Calculated properties

VASP (PBEsol with hybrid band edges) predicts that silicon alloyed with 10% germanium and grown at 800 °C with 10^19.15 gallium atoms per cubic centimeter has a decimal logarithm of the hole number density per cubic centimetre of 19.15, a common logarithm of the compensating charge per cubic centimetre of 13 and a dopant supersaturation of -0.105 eV.

HSE06 defect energies in mass action predicts that GaSe with P impurities at 10^18.31 cm⁻³, grown at 620 °C under conditions corresponding to 1 on a scale from anion-poor (0) to anion-rich (1) has a decimal logarithm of the hole number density per cubic centimetre of 15.98, a common logarithm of the compensating charge per cubic centimetre of 14.33 and a dopant supersaturation of 0.582 eV.